Calculated properties

| crystal | symmetry | functional | elastic constant C46 [GPa] |
|---|---|---|---|
| FeIr2 | Cm | r2SCAN | 30.8 |